First-principles data

Cs/1H-WS$_2$ free-standing monolayer with two adjacent top-face S monovacancies (one Cs atom) by HSE06+rVV10 on r2SCAN+rVV10 geometries (remark: the same calculation in r2SCAN+rVV10 missed its lab check) => adsorption energy at the most stable site, relative to the isolated atom (positive = bound) 2.98 eV, transition-state energy for penetration relative to the free atom 9.90 eV, most favorable site energy, adatom on the perfect sheet as reference -1.34 eV, saddle-point energy for permeation through the sheet, relative to an adatom on the pristine sheet 11.54 eV
rs-MgO (16-f.u. supercell, 4 Mg replaced with Zn), one quasi-random cell, stress-free, space group Fmm2, pseudocubic axes a ≤ b ≤ c by PBEsol on r2SCAN+rVV10 geometries (remark: not checked against measurements) => average BEC of O along a -2.06 e, ⟨Z*$_{bb}$⟩ of O -2.06 e, average Born effective charge of O along the c axis -2.06 e
bare Nb(110) substrate, ordered monolayer of the thiol C4H10S (R-SH → RS* + ½ H2, R = butyl), 4.34 molecules per square nanometre, with 1 in the computational cell by rev-vdW-DF2 (remark: this kind of calculation missed its lab check) => adlayer thickness from the outermost atom of the uncoated surface to that of the adsorbates, disregarding hydrogen 6.2 angstrom
ZnTe (F-43m) at a substitutional Al doping level of 5.6×10²⁰ cm⁻³ (Zn-site dopant fraction x = 3.12%), periodic impurity array (q = 0), undoped r2SCAN+rVV10 latt. params., w/o SOC by LAK on r2SCAN geometries (remark: not checked against measurements; the sampled k-points may miss some valleys) => ε$_F$ − ε$_c$ for the undoped host with a jellium background at matched electron concentration 0.482 eV